First-principles data

1. BiLu5Te4 (Immm), constrained to the Lu5BiSe4 lattice: optB88-vdW (remark: doubtful) density of states within about 0.2 eV of the Fermi energy 0.388 states/eV per atom
2. Ge3Ni2PdPtSi (Pm), -0.8% [001] uniaxial strain: optB88-vdW density of states within about 0.2 eV of the Fermi energy 0.343 states/eV per atom, E_strained − E_unstrained 0.273 meV atom⁻¹, axial stress under uniaxial loading (tensile positive) -0.889 GPa